r2SCAN+rVV10 with HSE06 band edges predicts that ScAl3(110)/cubic CdS(110) (remark: this method failed a lab check: a barrier's change between two metals on one substrate) has a φBn of 0.0528 eV and a φBp of 2.06 eV. r2SCAN+rVV10 with HSE06 band edges predicts that Ag(100)/Cs2ZrCl6(100), fit 4 (remark: this method failed a lab check: a barrier's change between two metals on one substrate) has a φBn of 1.35 eV and a φBp of 3.58 eV. r2SCAN+rVV10 with HSE06 band edges gives NiSb2(010)/Th3N4(01-15) (remark: this method failed a lab check: a barrier's change between two metals on one substrate) a φBn of 1.32 eV and a φBp of 0.917 eV. r2SCAN+rVV10 with HSE06 band edges predicts that ScPO4(100) (zircon type) with a Rh(111) overlayer has a φBn of 2.49 eV. r2SCAN+rVV10 with HSE06 band edges predicts that R-3m PtCoO2(11-20) on I4/mmm Na4OI2(001) (remark: this method failed a lab check: a barrier's change between two metals on one substrate) has a φBn of 2.21 eV and a φBp of 1.52 eV. r2SCAN+rVV10 with HSE06 band edges predicts that Fm-3m YSe(100) on R-3m AgScO2(01-12) (remark: this method failed a lab check: a barrier's change between two metals on one substrate) has a φBn of 0.603 eV and a φBp of 2.92 eV. r2SCAN with HSE06 band edges gives a TiSi2/Cd2SeTe(001) Schottky junction (remark: this method failed a lab check: a barrier's change between two contacts on one III–V crystal; this method failed a lab check: a barrier's change between two nitrides or other such compounds on Si or Ge) a φBn of 0.164 eV and a φBp of 0.932 eV. r2SCAN+rVV10 with HSE06 band edges predicts that P-6m2 WN(10-10) on Pnma AlO2H(100) (remark: this method failed a lab check: a barrier's change between two metals on one substrate) has a φBn of 3.12 eV and a φBp of 4.73 eV. r2SCAN+rVV10 with HSE06 band edges gives Pt(110)/CuInS2(110) (remark: this method failed a lab check: a barrier's change between two metals on one substrate) a φBn of 0.123 eV and a φBp of 1.07 eV. r2SCAN+rVV10 with HSE06 band edges predicts that Pt(100)/FeAs2(101) (remark: this method failed a lab check: a barrier's change between two metals on one substrate) has a φBn of 0.803 eV and a φBp of 0.520 eV. r2SCAN+rVV10 with HSE06 band edges predicts that TmTl(110)/La2O2Te(103) (remark: this method failed a lab check: a barrier's change between two metals on one substrate; 4f levels left out) has a φBn of 1.01 eV and a φBp of 1.61 eV. r2SCAN+rVV10 with HSE06 band edges predicts that AlB2-type YSi2(10-10)/cubic CdS(110) (remark: this method failed a lab check: a barrier's change between two metals on one substrate) has a φBn of 0.232 eV and a φBp of 1.88 eV. r2SCAN+rVV10 with HSE06 band edges gives NdGa2(10-11)/cubic CdS(110) (remark: this method failed a lab check: a barrier's change between two metals on one substrate; 4f levels left out) a φBn of 0.442 eV and a φBp of 1.67 eV. r2SCAN+rVV10 with HSE06 band edges predicts that MnPt(110)/InGaSb2(100) [zincblende (110)] (remark: this method failed a lab check: a barrier's change between two metals on one substrate) has a φBn of -0.176 eV and a φBp of 0.288 eV. r2SCAN+rVV10 with HSE06 band edges gives Au(110)/PtS2(0001), fit 2 (remark: this method failed a lab check: a barrier's change between two metals on one substrate) a φBn of 0.398 eV and a φBp of 0.802 eV. r2SCAN+rVV10 with HSE06 band edges gives P4/mcc TaTe4(100) on Fm-3m MgO(100) (remark: this method failed a lab check: a barrier's change between two metals on one substrate) a φBn of 5.19 eV and a φBp of 1.50 eV. r2SCAN+rVV10 with HSE06 band edges predicts that Fm-3m LaTe(100) on P4/nmm PbBrF(001) (remark: this method failed a lab check: a barrier's change between two metals on one substrate) has a φBn of -0.424 eV and a φBp of 3.68 eV. r2SCAN+rVV10 with HSE06 band edges gives Fm-3m Al(100) on P31c Ge3N4(10-10) (remark: this method failed a lab check: a barrier's change between two metals on one substrate) a φBn of 1.45 eV and a φBp of 2.37 eV. r2SCAN+rVV10 with HSE06 band edges predicts that P63/mmc Hf2S(0001) on Fm-3m SrTe(100), fit 2 (remark: this method failed a lab check: a barrier's change between two metals on one substrate) has a φBn of 0.160 eV and a φBp of 2.04 eV. r2SCAN+rVV10 with HSE06 band edges gives Sr-terminated SrSnO3(010) (orthorhombic perovskite type) with a Pd(111) overlayer a φBn of 1.08 eV. r2SCAN+rVV10 with HSE06 band edges predicts that HfO2(111) (baddeleyite structure) with a W(110) overlayer has a φBn of 1.82 eV. r2SCAN+rVV10 with HSE06 band edges predicts that I4/mcm Zr2Ni(110) on C2/c ZnSiO3(100) (remark: this method failed a lab check: a barrier's change between two metals on one substrate) has a φBn of 0.366 eV and a φBp of 5.18 eV. r2SCAN+rVV10 with HSE06 band edges predicts that Cu(111)/Ca2GeO4(100) (remark: this method failed a lab check: a barrier's change between two metals on one substrate) has a φBn of 1.84 eV and a φBp of 3.61 eV. r2SCAN+rVV10 with HSE06 band edges predicts that HfO2(111) (baddeleyite structure) with a Sn(100) overlayer has a φBn of 1.63 eV.